First-principles data

DFT (PBEsol) predicts that a V_O^× center in Fe1 O6 Ra2 Ta1 (space group No. 225) (40-site supercell, all Δμ = 0 relative to the elemental phases) (remark: not the ground state) has a formation energy of 3.7 eV.
DFT (r2SCAN) gives a neutral Li interstitial in LaOH (space group F-43m) (24-atom cell, from the pure elements) a formation energy of 1.5 eV.
DFT (r2SCAN) gives a neutral C vacancy (site 2 of 3) in Hf4MoC5 (space group R-3m) (30-atom cell, from the pure elements) a formation energy of 1.8 eV.
DFT (PBEsol) gives a V_Au^× center in Au1 Co4 Zr1 (space group No. 216) (24-site supercell, all Δμ = 0 relative to the elemental phases) a formation energy of 2.6 eV.